crystal  space group  theory  calculated largest spacing between adjacent energy levels near the Fermi level [eV]  calculated E_LUMO − E_HOMO [eV]  experiment
CaTa2O6  C2/m  GW (G0W0@r2SCAN)  6.525  6.525  CaTa2O6 (phase not stated): band gap = 4.0 eV